Relaxed structures from a DFT study of an adlayer of C2H4 on Rh(100)

They can include metastable forms and reference structures, such as a clean host or a free molecule. Learned potentials proposed many of the starting structures, and made any amorphous part.

A slab (C20H40Rh80), relaxed in rev-vdW-DF2 with the first 48 atoms held:
140
Lattice="10.7803 0 0 0 10.7803 0 0 0 25" pbc="T T F"
Rh 0 0 6
Rh 2.695 0 6
Rh 5.39 0 6
Rh 8.085 0 6
Rh 0 2.695 6
Rh 2.695 2.695 6
Rh 5.39 2.695 6
Rh 8.085 2.695 6
Rh 0 5.39 6
Rh 2.695 5.39 6
Rh 5.39 5.39 6
Rh 8.085 5.39 6
Rh 0 8.085 6
Rh 2.695 8.085 6
Rh 5.39 8.085 6
Rh 8.085 8.085 6
Rh 1.347 1.347 7.906
Rh 4.043 1.347 7.906
Rh 6.738 1.347 7.906
Rh 9.433 1.347 7.906
Rh 1.347 4.043 7.906
Rh 4.043 4.043 7.906
Rh 6.738 4.043 7.906
Rh 9.433 4.043 7.906
Rh 1.347 6.738 7.906
Rh 4.043 6.738 7.906
Rh 6.738 6.738 7.906
Rh 9.433 6.738 7.906
Rh 1.347 9.433 7.906
Rh 4.043 9.433 7.906
Rh 6.738 9.433 7.906
Rh 9.433 9.433 7.906
Rh 0 0 9.811
Rh 2.695 0 9.811
Rh 5.39 0 9.811
Rh 8.085 0 9.811
Rh 0 2.695 9.811
Rh 2.695 2.695 9.811
Rh 5.39 2.695 9.811
Rh 8.085 2.695 9.811
Rh 0 5.39 9.811
Rh 2.695 5.39 9.811
Rh 5.39 5.39 9.811
Rh 8.085 5.39 9.811
Rh 0 8.085 9.811
Rh 2.695 8.085 9.811
Rh 5.39 8.085 9.811
Rh 8.085 8.085 9.811
Rh 4.029 1.325 11.727
Rh 1.346 4.045 11.721
Rh 4.045 4.033 11.691
Rh 6.745 4.016 11.704
Rh 9.438 4.033 11.726
Rh 9.42 6.748 11.718
Rh 1.354 6.751 11.712
Rh 4.051 6.796 11.732
Rh 6.733 6.762 11.716
Rh 1.332 9.404 11.748
Rh 6.734 9.446 11.744
Rh 9.42 9.447 11.731
Rh 6.748 1.349 11.751
Rh 1.327 1.355 11.754
Rh 9.437 1.368 11.773
Rh 4.051 9.404 11.755
Rh 2.669 5.349 13.507
Rh 0.004 5.369 13.501
Rh 5.376 5.411 13.518
Rh 8.084 8.089 13.515
Rh 5.384 10.761 13.528
Rh 10.766 10.776 13.537
Rh 5.369 2.639 13.624
Rh 2.736 2.71 13.585
Rh 8.089 2.768 13.613
Rh 8.061 5.408 13.559
Rh 2.657 10.745 13.55
Rh 10.742 8.086 13.673
Rh 8.079 0.045 13.752
Rh 0.023 2.717 13.796
Rh 2.666 8.097 13.826
Rh 5.41 8.065 14.005
H 5.463 4.083 14.579
C 4.73 6.46 15.087
H 2.707 5.546 15.23
C 3.292 6.609 15.211
H 10.251 5.91 15.464
C 0.102 6.802 15.451
H 7.519 9.028 15.506
C 1.975 10.464 15.502
C 4.718 2.051 15.57
C 3.444 2.768 15.604
C 7.906 3.778 15.589
C 7.864 5.223 15.625
H 0.887 10.621 15.607
H 4.609 0.958 15.658
C 0.358 3.711 15.739
C 10.165 7.994 15.707
C 6.728 8.315 15.703
C 2.377 9.09 15.722
C 7.632 0.618 15.799
H 1.357 4.128 15.845
C 8.845 10.69 15.792
H 9.792 0.424 15.888
H 7.627 1.687 15.932
C 0.132 2.336 15.904
H 6.946 3.339 15.863
H 3.553 3.804 15.948
H 6.89 5.619 15.905
H 1.094 6.657 15.859
H 9.094 7.88 15.868
H 5.265 6.277 16.034
C 5.458 8.837 16.019
H 5.264 9.91 16.041
H 2.544 0.444 16.053
H 2.611 2.274 16.115
H 8.748 3.313 16.099
H 10.336 4.361 16.073
H 6.744 0.127 16.189
H 0.945 1.665 16.159
H 8.672 5.741 16.154
H 2.961 6.888 16.23
H 7.027 7.38 16.168
H 1.642 8.45 16.21
H 3.33 9.016 16.231
H 8.866 9.697 16.216
H 9.954 2.046 16.332
H 5.502 2.413 16.25
H 10.625 8.803 16.276
H 4.845 8.264 16.717
H 0.415 5.924 18.136
H 1.419 3.679 18.431
H 4.712 3.664 18.43
H 6.557 3.889 18.503
C 5.563 4.343 18.52
C 5.397 5.66 18.636
H 4.401 6.11 18.646
H 6.248 6.34 18.731
C 1.214 5.744 18.858
C 1.754 4.537 19.019
H 1.542 6.603 19.448
H 2.548 4.357 19.747

A slab (C20H40Rh80), relaxed in rev-vdW-DF2 with the first 48 atoms held:
140
Lattice="10.7803 0 0 0 10.7803 0 0 0 25" pbc="T T F"
Rh 0 0 6
Rh 2.695 0 6
Rh 5.39 0 6
Rh 8.085 0 6
Rh 0 2.695 6
Rh 2.695 2.695 6
Rh 5.39 2.695 6
Rh 8.085 2.695 6
Rh 0 5.39 6
Rh 2.695 5.39 6
Rh 5.39 5.39 6
Rh 8.085 5.39 6
Rh 0 8.085 6
Rh 2.695 8.085 6
Rh 5.39 8.085 6
Rh 8.085 8.085 6
Rh 1.347 1.347 7.906
Rh 4.043 1.347 7.906
Rh 6.738 1.347 7.906
Rh 9.433 1.347 7.906
Rh 1.347 4.043 7.906
Rh 4.043 4.043 7.906
Rh 6.738 4.043 7.906
Rh 9.433 4.043 7.906
Rh 1.347 6.738 7.906
Rh 4.043 6.738 7.906
Rh 6.738 6.738 7.906
Rh 9.433 6.738 7.906
Rh 1.347 9.433 7.906
Rh 4.043 9.433 7.906
Rh 6.738 9.433 7.906
Rh 9.433 9.433 7.906
Rh 0 0 9.811
Rh 2.695 0 9.811
Rh 5.39 0 9.811
Rh 8.085 0 9.811
Rh 0 2.695 9.811
Rh 2.695 2.695 9.811
Rh 5.39 2.695 9.811
Rh 8.085 2.695 9.811
Rh 0 5.39 9.811
Rh 2.695 5.39 9.811
Rh 5.39 5.39 9.811
Rh 8.085 5.39 9.811
Rh 0 8.085 9.811
Rh 2.695 8.085 9.811
Rh 5.39 8.085 9.811
Rh 8.085 8.085 9.811
Rh 1.342 1.315 11.733
Rh 9.428 1.301 11.719
Rh 4.015 1.358 11.734
Rh 6.719 1.356 11.713
Rh 1.375 4.054 11.71
Rh 4.069 4.052 11.721
Rh 9.413 4.051 11.717
Rh 1.375 6.735 11.694
Rh 4.057 6.738 11.74
Rh 6.767 6.727 11.733
Rh 9.436 6.72 11.742
Rh 4.016 9.431 11.72
Rh 6.759 9.44 11.724
Rh 9.449 9.448 11.742
Rh 6.748 4.035 11.754
Rh 1.356 9.476 11.772
Rh 10.759 2.672 13.44
Rh 5.304 0.019 13.49
Rh 2.718 2.69 13.517
Rh 5.441 5.401 13.53
Rh 0.014 8.066 13.527
Rh 5.451 8.134 13.543
Rh 8.132 2.587 13.595
Rh 0.066 5.325 13.619
Rh 8.161 8.046 13.594
Rh 8.13 5.328 13.74
Rh 2.722 8.059 13.664
Rh 7.916 10.698 13.658
Rh 5.404 2.733 13.759
Rh 2.822 5.355 13.807
Rh 2.603 10.769 13.778
H 1.346 6.758 13.864
H 9.095 0.184 14.967
H 0.293 0.878 15.058
C 8.971 1.34 15.118
H 1.747 2.977 15.071
C 10.373 1.732 15.211
C 2.051 4.064 15.302
H 4.859 6.443 15.412
C 6.153 8.752 15.438
C 6.774 10.086 15.431
C 0.784 4.767 15.532
C 3.771 6.254 15.529
C 10.482 8.014 15.513
H 6.045 0.079 15.646
C 3.826 0.17 15.573
H 4.54 0.977 15.589
C 9.057 8.139 15.574
C 7.231 5.471 15.723
C 3.025 7.509 15.681
Rh 0.927 9.543 15.684
C 2.472 0.512 15.813
C 6.189 2.56 15.792
C 4.907 3.141 15.811
C 8.559 5.002 15.808
H 8.731 9.135 15.843
H 10.752 4.162 15.941
H 6.412 4.8 15.927
H 6.792 8.001 15.893
H 2.181 1.537 16.047
H 8.372 1.498 16.026
H 7.068 3.166 15.976
H 8.76 3.949 16.019
H 4.791 4.207 15.972
H 7.008 6.487 16.024
H 0.107 7.102 15.964
H 5.191 8.72 15.968
H 4.166 10.01 15.991
H 10.635 2.32 16.104
H 6.315 1.545 16.152
H 4.06 2.565 16.18
H 2.737 4.034 16.154
H 0.941 5.651 16.166
H 9.342 5.67 16.162
H 2.074 7.347 16.201
H 8.551 7.372 16.162
H 3.552 8.337 16.17
H 7.56 10.223 16.187
H 3.611 5.546 16.355
H 2.045 10.599 16.603
H 9.576 10.038 17.378
C 10.654 10.199 17.451
H 0.159 0.446 17.695
C 0.728 9.128 17.79
H 0.315 8.132 17.971
H 1.678 9.314 18.302
H 4.379 0.71 18.725
H 4.387 9.631 18.773
C 4.955 10.564 18.784
H 6.855 0.72 18.87
H 6.86 9.642 18.913
C 6.285 10.569 18.859

A slab (C20H40Rh80), relaxed in rev-vdW-DF2 with the first 48 atoms held:
140
Lattice="10.7803 0 0 0 10.7803 0 0 0 25" pbc="T T F"
Rh 0 0 6
Rh 2.695 0 6
Rh 5.39 0 6
Rh 8.085 0 6
Rh 0 2.695 6
Rh 2.695 2.695 6
Rh 5.39 2.695 6
Rh 8.085 2.695 6
Rh 0 5.39 6
Rh 2.695 5.39 6
Rh 5.39 5.39 6
Rh 8.085 5.39 6
Rh 0 8.085 6
Rh 2.695 8.085 6
Rh 5.39 8.085 6
Rh 8.085 8.085 6
Rh 1.347 1.347 7.906
Rh 4.043 1.347 7.906
Rh 6.738 1.347 7.906
Rh 9.433 1.347 7.906
Rh 1.347 4.043 7.906
Rh 4.043 4.043 7.906
Rh 6.738 4.043 7.906
Rh 9.433 4.043 7.906
Rh 1.347 6.738 7.906
Rh 4.043 6.738 7.906
Rh 6.738 6.738 7.906
Rh 9.433 6.738 7.906
Rh 1.347 9.433 7.906
Rh 4.043 9.433 7.906
Rh 6.738 9.433 7.906
Rh 9.433 9.433 7.906
Rh 0 0 9.811
Rh 2.695 0 9.811
Rh 5.39 0 9.811
Rh 8.085 0 9.811
Rh 0 2.695 9.811
Rh 2.695 2.695 9.811
Rh 5.39 2.695 9.811
Rh 8.085 2.695 9.811
Rh 0 5.39 9.811
Rh 2.695 5.39 9.811
Rh 5.39 5.39 9.811
Rh 8.085 5.39 9.811
Rh 0 8.085 9.811
Rh 2.695 8.085 9.811
Rh 5.39 8.085 9.811
Rh 8.085 8.085 9.811
Rh 1.368 1.323 11.749
Rh 4.034 1.366 11.73
Rh 6.731 1.353 11.71
Rh 9.463 1.368 11.73
Rh 1.345 4.057 11.681
Rh 4.058 4.07 11.704
Rh 9.417 4.085 11.741
Rh 1.36 6.682 11.7
Rh 4.062 6.69 11.739
Rh 6.725 6.703 11.74
Rh 9.425 6.701 11.677
Rh 4.024 9.411 11.746
Rh 6.721 9.418 11.724
Rh 9.435 9.425 11.697
Rh 6.748 4.102 11.757
Rh 1.351 9.405 11.762
Rh 5.385 0.027 13.502
Rh 8.062 2.703 13.52
Rh 0.024 2.754 13.539
Rh 2.673 2.799 13.541
Rh 0.041 8.016 13.505
Rh 8.11 8.028 13.535
Rh 8.098 10.752 13.534
Rh 5.431 2.716 13.582
Rh 2.695 7.929 13.559
Rh 5.344 8.175 13.609
Rh 10.737 10.762 13.595
Rh 2.68 10.773 13.702
Rh 1.329 5.249 13.999
Rh 3.857 5.323 14.113
H 8.82 5.224 14.201
H 4.042 3.56 14.468
Rh 6.405 6.17 14.631
H 10.492 6.721 14.724
C 8.509 6.012 14.905
C 9.405 7.169 14.956
C 6.136 2.224 15.546
C 7.483 2.778 15.54
C 0.16 3.026 15.597
C 8.512 10.425 15.57
C 9.958 10.567 15.595
C 3.53 0.44 15.669
H 6.1 1.139 15.709
H 3.72 1.507 15.748
C 0.364 4.473 15.703
H 10.184 4.999 15.73
C 5.609 8.624 15.675
H 6.031 9.639 15.711
C 4.944 5.421 15.845
H 8.145 9.422 15.788
C 2.21 10.755 15.798
H 7.55 3.822 15.865
H 8.236 5.624 15.908
H 9.449 7.708 15.915
H 10.521 9.675 15.905
H 1.427 0.694 16.017
H 8.265 2.171 16.012
H 0.999 2.427 15.962
H 9.981 2.662 15.982
H 0.92 7.626 16.045
H 4.361 10.585 15.966
H 7.933 0.4 16.11
H 10.316 0.694 16.088
H 5.422 4.453 16.057
H 4.596 8.596 16.09
H 5.385 2.728 16.164
C 6.519 7.584 16.174
H 2.004 9.748 16.154
H 7.553 7.911 16.279
H 2.7 7.984 16.277
Rh 2.42 5.278 16.642
C 1.831 7.408 16.599
H 0.756 4.769 16.772
H 2.507 2.486 17.108
C 4.318 5.952 17.05
H 6.222 7.075 17.095
H 4.25 7.038 17.157
H 4.139 3.242 17.495
C 3.052 3.339 17.509
C 1.763 6.898 17.905
H 4.698 5.503 17.986
H 9.434 3.925 18.112
H 9.193 6.388 18.337
H 0.789 6.683 18.354
C 2.453 4.153 18.483
C 8.546 4.378 18.557
H 2.552 7.107 18.632
C 8.415 5.699 18.677
H 1.432 3.948 18.82
H 7.768 3.691 18.896
H 7.526 6.151 19.121
H 3.063 4.685 19.217
